Simulation summary

At the HSE level, the (010) face of scandium cobalt silicide Sc3Co2Si4 (C2/m, no. 12) (5.8 Å film) shows a calculated E_gap of 0.00 eV. At the HSE12 level, the (110) face of Mn-Ni-Al compound MnNi2Al3 (P4/mmm, no. 123) (7.9 Å film) shows a calculated E_gap of 0.00 eV. At the HSE level, Rb4HClBr2 (P2/m) shows a calculated E_gap of 4.50 eV. According to HSE, the (100) surface of Ta5Mo (C2/m) (14.7 Å film) has a calculated E_gap of 0.00 eV.